DFT results

amorphous Al2O3 with 7.2 F per nm², Cl atom (bonded to Si, and to Al of the surface) of intact adsorbed SiHCl3, coverage 0.90 per nm²
functional: PBEsol ΔSCF on r²SCAN+rVV10 geometries
remark: its lab check passed, but had no case like this; one small patch, and a learned potential made the glass; the surface is metastable, as it has a lower form; at best metastable, as a reacted form is lower
E_B(Cl 2p3/2) (adsorbate-free surface E_vac = 0, calibrated to one experimental line): 206.93 eV

(CH₃)₃CNH₂ adsorbed on Mo(110) with a precoverage of 10.7 CO nm⁻², 1.12 nm² of surface per periodic cell
functional: rev-vdW-DF2
largest C-C bond length inside the adsorbate: 1.55 Å
adsorbate C–N bond length: 1.46 Å

pristine Ru(0001), band of the antisymmetric W-F stretch of F bonded to W (one mode per cell) at the reacting site before the step WF4* → WF3* + F* (earlier: WF6 dissociates at its bond to F, then the fragment gives F to the face), cell covering 1.0 square nanometres
functional: rev-vdW-DF2
average length of the stretching bonds: 1.858 Å

AlSc (Pm3̄m, No. 221), V_Al–B complex, B with 8 Sc and 6 Al neighbors
functional: r²SCAN
remark: rough, from a coarse k-mesh
Ω_rel: -11.2 Å³

bare m-HfO₂(1̄11) surface, surface Hf atom (bonded to 6 O, and to C of the adsorbate; 1.3 Å below the adsorbate-free surface's top heavy atom; one of 3 alike) beside intact adsorbed MgCp2, surface coverage 0.76 nm⁻²
functional: r²SCAN on r²SCAN+rVV10 geometries
remark: partly dissociated, with a bond stretched by over 18%
ground-state q_Bader(Hf): 2.61 e
Hf Bader charge (core-hole state, incl. hole charge): 2.70 e
highest minus lowest initial-state Hf 4f7/2 core-level shift (CLS) among like atoms: 0.35 eV

silicon-rich hydrogenated amorphous silicon nitride (SiN:H) with 13% H (modelled as Si52N56H16), one N2 molecule, at one cell's lowest site, centred 2.24 Å from the nearest atom of the undisturbed glass, closest contact N to H 2.14 Å, at rest
functional: r²SCAN+rVV10
remark: the glass is a bond-switching model; for the intact gas, which may also react with the glass
maximum guest harmonic frequency in the frozen-host approximation: 2460 1/cm
2nd highest harmonic frequency of the guest (host atoms fixed): 210 1/cm
3rd highest harmonic frequency from the guest-only partial Hessian: 200 1/cm
4th highest harmonic frequency from the guest-only partial Hessian: 180 1/cm
5th highest harmonic frequency from the guest-only partial Hessian: 160 1/cm
6th highest harmonic frequency from the guest-only partial Hessian: 100 1/cm

Int-1 of aqueous Si–Ge bond breaking in the SiGe model cluster SiH(OH)₂–GeH₃ by HF plus H₃O⁺, 3 further explicit waters, etchant at 1 mol/L, its parts already together, associative path; at this point: adduct
functional: ωB97M-V/SMD//B3LYP-D4
Wiberg bond order (WBO) of the silicon–germanium bond to the leaving group: 0.77
IAO partial charge of the central Si: 1.41 e
leaving-germanium IAO charge: 0.01 e
WBI of the newly formed Si–F bond: 0.46

MgO (Fm-3m), B on Mg's site next to Li on Mg's site, charge +1, spin 1/2, about Cs symmetry, nucleus: O with 6 Mg at 2.08 to 2.14 Å, 2.89 Å from the atom with the most spin, mean of 2 alike
functional: PBEsol on HSE06 geometries
remark: HSE06, which gave the structure, may spread the hole too far
¹⁷O isotropic hyperfine coupling constant: -1.33 MHz
electron–nuclear dipolar coupling constant T for ¹⁷O (A∥ = A_iso + 2T): -6.45 MHz
nuclear quadrupole coupling constant of ¹⁷O: -0.70 MHz
∫(ρ↑ − ρ↓) dV over the atom's Voronoi cell: 0.040 electrons

MFM capacitor of tetragonal (P4mm) PbZr₀.₅Ti₀.₅O₃ (001) with its Ni-terminated NiAl(001) top and bottom electrodes shorted, 17 cation planes thick, ending in (Zr,Ti)O2, ordered alloy, CsCl-type NiAl strained to fit the film, abrupt single-domain model, planes counted from the interface that the polarization points away from
functional: r²SCAN+rVV10
remark: not checked against measurements
average atoms-in-molecules (AIM) charge per cation in cation layer 1: 2.38 e
average atoms-in-molecules (AIM) charge per cation in cation layer 2: 1.41 e
average atoms-in-molecules (AIM) charge per cation in cation layer 3: 2.46 e
average atoms-in-molecules (AIM) charge per cation in cation layer 4: 1.40 e
average atoms-in-molecules (AIM) charge per cation in cation layer 5: 2.46 e
average atoms-in-molecules (AIM) charge per cation in cation layer 6: 1.40 e

free-standing (010) slab of polar orthorhombic (Pca21) Hf₀.₅Zr₀.₅O₂ with 2 cation layers, polar axis: c, ordering: alternate Hf and Zr planes, adsorbates: none
functional: one-shot HSE06 on r²SCAN+rVV10 orbitals and geometries
remark: not checked against measurements; it may have no barrier to the lower form; only metastable; the k-mesh can miss a band edge
electron affinity from the bulk CBM, averaged over both surfaces: 2.23 eV

amorphous In-Ga-Zn oxide (In:Ga:Zn = 1:2:1), O atom (bonded to 1 In, 1 Ga and 1 Zn; 4.00 Å from the defect) at interstitial H (charge +1; as a hydroxyl; nearest metals Zn at 2.2 Å, Zn at 2.6 Å, Ga at 2.7 Å, Ga at 2.8 Å and In at 2.9 Å)
functional: r²SCAN
remark: not checked against measurements; a learned potential made the glass; without the cell's charged background, about 0.2 eV higher per unit of positive charge; with the core hole its sign may differ
initial-state oxygen 1s core-electron binding energy minus its mean value in the film without defects: -0.34 eV
initial-state chemical shift of the O 1s XPS binding energy from the same atom's defect-free value: -0.07 eV

zinc-blende InP (F-43m), Sb on In's site, in its lowest form at each charge
functional: HSE06
hydrostatic strain-induced shift in formation energy for charge state q = +2 at ΔV/V = -1.5%, with E_F at the valence band maximum: 38 meV
hydrostatic strain-induced shift in formation energy for charge state q = +2 at ΔV/V = +1.5%, with E_F at the valence band maximum: -37 meV
ΔE_form (-2% biaxial strain, (001) plane, q = +2, E_F at VBM): 193 meV
ΔE_form (+2% biaxial strain, (001) plane, q = +2, E_F at VBM): 204 meV
ΔE_f (q = +2, E_F = E_VBM) at -1% strain under uniaxial stress along [110]: 114 meV
ΔE_f (q = +2, E_F = E_VBM) at +1% strain under uniaxial stress along [110]: 52 meV

a free-standing (011) film of 8 cation layers cut from polar orthorhombic (Pca21) ZrO2, polar axis c, with 1 H2O taken up on each face per 38 Å² cell
functional: one-shot HSE06 on r²SCAN+rVV10 orbitals and geometries
remark: the same calculation in r2SCAN+rVV10 missed its lab check; includes the effect of the field from its faces' net charge; the bare film is only metastable; it may have no barrier to the lower form; only metastable
E_ads per H₂O on the clean slab (negative if exothermic): -1.725 eV

bare Ge(100) slab with p(2×2) dimer buckling, Si atom (bonded to 3 H and N) of intact adsorbed SiH3(NiPr2), surface coverage 0.78 nm⁻²
functional: r²SCAN ΔSCF on r²SCAN+rVV10 geometries
remark: not checked against measurements
Si 2p3/2 core-level shift (CLS) referenced to Si coordinated by 3 H and N in gas-phase SiH₃(NiPr₂): -0.38 eV
initial-state contribution to the Si 2p3/2 core-level shift relative to Si bonded to 3 H and N in gaseous SiH₃(NiPr₂): 1.71 eV
screening contribution to the Si 2p3/2 CLS relative to gas-phase SiH₃(NiPr₂) (Si bonded to 3 H and N): -2.09 eV

α-cristobalite SiO₂(101) with a single-silanol surface concentration of 4.9 × 10¹⁴ cm⁻², reaction O-InEt2* + NH3 → O-InEt(NH2)* + C2H6 (co-reactant's ligand exchange; following O-H* + InEt3 → O-InEt2* + C2H6; the grafted In is bonded to one O and one OH of the surface), calculated in a cell of 1.63 square nanometers
functional: transition-state theory on r²SCAN+rVV10
remark: this method missed its lab check on barriers; a lower path may exist
log10 of the number of barrier crossings per second per free site from the gas at 1 Torr and 100 °C: -0.7
log10 of the number of barrier crossings per second per free site from the gas at 1 Torr and 200 °C: 0.0
log10 of the number of barrier crossings per second per free site from the gas at 1 Torr and 300 °C: 0.5
log10 of the number of barrier crossings per second per free site from the gas at 1 Torr and 400 °C: 0.9
log10 of the first-order rate constant in s⁻¹ for barrier crossing from the adsorbed state at 100 °C: 0.0
log10 of the first-order rate constant in s⁻¹ for barrier crossing from the adsorbed state at 200 °C: 2.8

clean (110)-oriented InAs surface, reaction NH3(g) → NH2* + H* (dissociative adsorption; NH2 goes to the In atom and H to the As atom) at two bonded surface atoms (bare In and bare As), cell cross-section 1.57 nm² parallel to the surface
functional: r²SCAN+rVV10
remark: this method missed its lab check on barriers
forward reaction barrier from the adsorbed state: 2.15 eV
TS energy vs. separated reactants: 0.98 eV
ΔE‡_rev: 0.45 eV